DFT results

At the HSE06 ΔSCF on r2SCAN+rVV10 geometries level, a Si atom (in SiH3; bonded to 3 H, and to Si of the surface) of reacted SiH3(NEt2) (split into SiH3 (on Si) and C4H10N (on Si)) on bare Si(100), with buckled dimers (p(2×2)) (coverage 0.85 per nm²) (remark: its lab check passed, but had no case like this; other products may be lower) shows a core-level Si 2p3/2 binding energy (from the vacuum level of the adsorbate-free surface, calibrated to one measured line) of 104.97 eV and a core-level Si 2p3/2 binding-energy shift (relative to the substrate's own line) of 0.67 eV.
According to PBEsol ΔSCF on r2SCAN+rVV10 geometries, a surface Si atom (bonded to 4 O; 4.3 Å below the surface's top heavy atom; one of 4 alike) of α-cristobalite SiO2(101) with 2.4 OSiMe3 and 2.4 OH per nm² (remark: its lab check passed, but had no case like this; one of several forms of this termination) has a core-level Si 2p3/2 binding energy (from the vacuum level, calibrated to one measured line) of 107.48 eV and a core-level Si 2p3/2 binding-energy shift (relative to the substrate's own line) of -0.11 eV.